Simulation summary

We ran DFT-r2SCAN on Bi(Si) in beta-Si₃N₄ (net spin moment: 0 μB for charge -1, 1 μB for charge -2) (remark: it has rearranged away from the named sites; such values missed their lab check) and found that its relaxation energy (charge -1, from the geometry of charge -2) is 1.00 eV, its Huang Rhys factor (charge -1, from the geometry of charge -2) is 28, its effective phonon energy (charge -1, along the -1/-2 configuration coordinate) is 30 meV, its relaxation energy (charge -2, from the geometry of charge -1) is 0.97 eV, its Huang Rhys factor (charge -2, from the geometry of charge -1) is 31 and its effective phonon energy (charge -2, along the -1/-2 configuration coordinate) is 26 meV.

When P on Si's site next to interstitial H in 4H-SiC [P63mc] (on the hexagonal site of Si, net spin 0 μB at charge +2 and 1 μB at charge +1, in a metastable form at charge +2) is calculated with HISS (remark: one charge is never the lowest (negative U); the pair isn't bound at some charges; such values missed their lab check), the relaxation energy (charge +2, from the geometry of charge +1) is 1.54 eV.

When W(Si) in Si-I (net spin moment: 2 μB for charge 0, 1 μB for charge -1) is calculated with DFT-HSE06 (remark: such values missed their lab check), the relaxation energy (charge 0, from the geometry of charge -1) is 0.05 eV, the Huang Rhys factor (charge 0, from the geometry of charge -1) is 1.5, the effective phonon energy (charge 0, along the 0/-1 configuration coordinate) is 35 meV, the relaxation energy (charge -1, from the geometry of charge 0) is 0.05 eV, the Huang Rhys factor (charge -1, from the geometry of charge 0) is 1.5 and the effective phonon energy (charge -1, along the 0/-1 configuration coordinate) is 35 meV.

We ran DFT-HSE06 on S on O's site in bixbyite In2O3 [Ia-3] (net spin 1 μB at charge +1 and 0 μB at charge 0) (remark: one charge is never the lowest (negative U); such values missed their lab check) and found that its relaxation energy (charge +1, from the geometry of charge 0) is 0.84 eV, its Huang Rhys factor (charge +1, from the geometry of charge 0) is 29, its effective phonon energy (charge +1, along the +1/0 configuration coordinate) is 24 meV, its relaxation energy (charge 0, from the geometry of charge +1) is 1.34 eV, its Huang Rhys factor (charge 0, from the geometry of charge +1) is 41 and its effective phonon energy (charge 0, along the +1/0 configuration coordinate) is 30 meV.

When Cuᵢ in α-quartz SiO₂ (total spin moment of 1 μB in the +2 charge state and 0 μB in the +1 charge state, with a metastable structure in the +1 charge state) is calculated with HISS (remark: such values missed their lab check), the relaxation energy (charge +2, from the geometry of charge +1) is 1.32 eV and the relaxation energy (charge +1, from the geometry of charge +2) is 1.40 eV.

When Mn(Ge) in diamond-cubic Ge (net spin moment: 3 μB for charge 0, 4 μB for charge -1) is calculated with DFT-r2SCAN (remark: may be a broken-symmetry spin state; depends on the cell's size; such values missed their lab check), the relaxation energy (charge 0, from the geometry of charge -1) is 0.03 eV, the Huang Rhys factor (charge 0, from the geometry of charge -1) is 3.2, the effective phonon energy (charge 0, along the 0/-1 configuration coordinate) is 9 meV, the relaxation energy (charge -1, from the geometry of charge 0) is 0.03 eV, the Huang Rhys factor (charge -1, from the geometry of charge 0) is 3.1 and the effective phonon energy (charge -1, along the 0/-1 configuration coordinate) is 10 meV.

When N(O) in Ga1 In1 O4 Zn1 [P2/m] (cation-ordered structure, O site coordinated by 2 Ga + 2 Zn, average distance 2.03 Å, total magnetic moment 2 μB for q = +1 and 1 μB for q = 0, metastable configuration for q = +1) is calculated with HISS (remark: one charge is never the lowest (negative U); such values missed their lab check), the relaxation energy (charge +1, from the geometry of charge 0) is 0.95 eV, the Huang Rhys factor (charge +1, from the geometry of charge 0) is 31, the effective phonon energy (charge +1, along the +1/0 configuration coordinate) is 25 meV, the relaxation energy (charge 0, from the geometry of charge +1) is 1.33 eV, the Huang Rhys factor (charge 0, from the geometry of charge +1) is 36 and the effective phonon energy (charge 0, along the +1/0 configuration coordinate) is 33 meV.

When a nearest-neighbor B(Ga)–Va(Ga) pair in wurtzite GaN (total spin moment of 1 μB in the +2 charge state and 0 μB in the +1 charge state, with a metastable structure in the +1 charge state) is calculated with DFT-HSE06 (remark: the same atoms are lower as another defect; the spin is unsure; may be a broken-symmetry spin state; such values missed their lab check), the relaxation energy (charge +2, from the geometry of charge +1) is 0.65 eV, the Huang Rhys factor (charge +2, from the geometry of charge +1) is 17, the effective phonon energy (charge +2, along the +2/+1 configuration coordinate) is 33 meV, the relaxation energy (charge +1, from the geometry of charge +2) is 0.62 eV, the Huang Rhys factor (charge +1, from the geometry of charge +2) is 16 and the effective phonon energy (charge +1, along the +2/+1 configuration coordinate) is 33 meV.

We ran HISS on S(O) in m-ZrO₂ (3-coordinate O site, mean O–Zr bond length 2.09 Å, spin-only moments 1 μB (charge +5) and 0 μB (charge +4), charge +4 in a higher-lying local minimum) (remark: it has rearranged away from the named sites; one charge is never the lowest (negative U); an unsure charge correction; such values missed their lab check) and found that its relaxation energy (charge +5, from the geometry of charge +4) is 1.23 eV, its Huang Rhys factor (charge +5, from the geometry of charge +4) is 29, its effective phonon energy (charge +5, along the +5/+4 configuration coordinate) is 37 meV, its relaxation energy (charge +4, from the geometry of charge +5) is 1.33 eV, its Huang Rhys factor (charge +4, from the geometry of charge +5) is 29 and its effective phonon energy (charge +4, along the +5/+4 configuration coordinate) is 41 meV.

We ran DD-r2SCAN on W(Hf) in m-HfO₂ (total spin moment of 2 μB in the -2 charge state and 1 μB in the -3 charge state, with a metastable structure in the -3 charge state) (remark: one charge is never the lowest (negative U); the same atoms are lower as another defect; from an extrapolated curve; such values missed their lab check) and found that its relaxation energy (charge -3, from the geometry of charge -2) is 0.96 eV and its Huang Rhys factor (charge -3, from the geometry of charge -2) is 34.

When interstitial Ru in α-Al2O3 [R-3c] (net spin 1 μB at charge +3 and 0 μB at charge +2, in a metastable form at charge +3) is calculated with DFT-r2SCAN (remark: such values missed their lab check), the relaxation energy (charge +3, from the geometry of charge +2) is 1.03 eV, the Huang Rhys factor (charge +3, from the geometry of charge +2) is 12, the effective phonon energy (charge +3, along the +3/+2 configuration coordinate) is 78 meV, the relaxation energy (charge +2, from the geometry of charge +3) is 1.06 eV, the Huang Rhys factor (charge +2, from the geometry of charge +3) is 12 and the effective phonon energy (charge +2, along the +3/+2 configuration coordinate) is 79 meV.

When Cᵢ in wurtzite AlN [P6₃mc] (net spin moment: 0 μB for charge +4, 1 μB for charge +3) is calculated with DFT-r2SCAN (remark: one charge is never the lowest (negative U); the same atoms are lower as another defect; an unsure charge correction; such values missed their lab check), the relaxation energy (charge +4, from the geometry of charge +3) is 1.36 eV, the Huang Rhys factor (charge +4, from the geometry of charge +3) is 19, the effective phonon energy (charge +4, along the +4/+3 configuration coordinate) is 68 meV, the relaxation energy (charge +3, from the geometry of charge +4) is 1.24 eV, the Huang Rhys factor (charge +3, from the geometry of charge +4) is 18 and the effective phonon energy (charge +3, along the +4/+3 configuration coordinate) is 63 meV.

We ran DD-r2SCAN on Ni(Zn) in cubic ZnSe (net spin moment: 2 μB for charge 0, 1 μB for charge -1) (remark: such values missed their lab check) and found that its relaxation energy (charge 0, from the geometry of charge -1) is 0.21 eV, its Huang Rhys factor (charge 0, from the geometry of charge -1) is 12, its effective phonon energy (charge 0, along the 0/-1 configuration coordinate) is 16 meV, its relaxation energy (charge -1, from the geometry of charge 0) is 0.21 eV, its Huang Rhys factor (charge -1, from the geometry of charge 0) is 11 and its effective phonon energy (charge -1, along the 0/-1 configuration coordinate) is 16 meV.

When interstitial C in zinc-blende SiGe [F-43m] (an ordered alloy, net spin 0 μB at charge 0 and 1 μB at charge -1) is calculated with DFT-r2SCAN (remark: such values missed their lab check), the relaxation energy (charge 0, from the geometry of charge -1) is 0.14 eV, the Huang Rhys factor (charge 0, from the geometry of charge -1) is 9.3, the effective phonon energy (charge 0, along the 0/-1 configuration coordinate) is 15 meV, the relaxation energy (charge -1, from the geometry of charge 0) is 0.05 eV, the Huang Rhys factor (charge -1, from the geometry of charge 0) is 4.6 and the effective phonon energy (charge -1, along the 0/-1 configuration coordinate) is 12 meV.

When Va(C) in cubic diamond (C) (total spin moment of 2 μB in the 0 charge state and 3 μB in the -1 charge state, with a metastable structure in the 0 charge state) is calculated with DFT-HSE06 (remark: such values missed their lab check), the relaxation energy (charge 0, from the geometry of charge -1) is 0.11 eV, the Huang Rhys factor (charge 0, from the geometry of charge -1) is 1.4, the effective phonon energy (charge 0, along the 0/-1 configuration coordinate) is 78 meV, the relaxation energy (charge -1, from the geometry of charge 0) is 0.10 eV, the Huang Rhys factor (charge -1, from the geometry of charge 0) is 1.4 and the effective phonon energy (charge -1, along the 0/-1 configuration coordinate) is 76 meV.

When Zr(La) in hexagonal La₂O₃ (total spin moment of 0 μB in the +1 charge state and 1 μB in the 0 charge state, with a metastable structure in the +1 charge state) is calculated with HISS (remark: such values missed their lab check), the relaxation energy (charge +1, from the geometry of charge 0) is 1.22 eV, the Huang Rhys factor (charge +1, from the geometry of charge 0) is 34, the effective phonon energy (charge +1, along the +1/0 configuration coordinate) is 31 meV and the effective phonon energy (charge 0, along the +1/0 configuration coordinate) is 29 meV.

When N(O) in β-Ga₂O₃ (3-coordinate O site, mean O–Ga bond length 1.91 Å, spin-only moments 1 μB (charge +2) and 0 μB (charge +1), charge +1 in a higher-lying local minimum) is calculated with DFT-HSE06 (remark: such values missed their lab check), the relaxation energy (charge +2, from the geometry of charge +1) is 1.87 eV, the Huang Rhys factor (charge +2, from the geometry of charge +1) is 61, the effective phonon energy (charge +2, along the +2/+1 configuration coordinate) is 28 meV, the relaxation energy (charge +1, from the geometry of charge +2) is 1.61 eV, the Huang Rhys factor (charge +1, from the geometry of charge +2) is 51 and the effective phonon energy (charge +1, along the +2/+1 configuration coordinate) is 28 meV.

When a substitutional Tc impurity at the Ga site in zinc-blende GaP (total spin moment of 1 μB in the +1 charge state and 0 μB in the 0 charge state) is calculated with DFT-r2SCAN (remark: such values missed their lab check), the relaxation energy (charge +1, from the geometry of charge 0) is 0.08 eV, the Huang Rhys factor (charge +1, from the geometry of charge 0) is 2.9, the effective phonon energy (charge +1, along the +1/0 configuration coordinate) is 23 meV, the relaxation energy (charge 0, from the geometry of charge +1) is 0.08 eV, the Huang Rhys factor (charge 0, from the geometry of charge +1) is 2.9 and the effective phonon energy (charge 0, along the +1/0 configuration coordinate) is 24 meV.

When Ti(Ga) in cubic GaAs (net spin moment: 1 μB for charge 0, 2 μB for charge -1) is calculated with HISS (remark: such values missed their lab check), the relaxation energy (charge 0, from the geometry of charge -1) is 0.11 eV, the Huang Rhys factor (charge 0, from the geometry of charge -1) is 5.1, the effective phonon energy (charge 0, along the 0/-1 configuration coordinate) is 20 meV, the relaxation energy (charge -1, from the geometry of charge 0) is 0.11 eV, the Huang Rhys factor (charge -1, from the geometry of charge 0) is 5.0 and the effective phonon energy (charge -1, along the 0/-1 configuration coordinate) is 20 meV.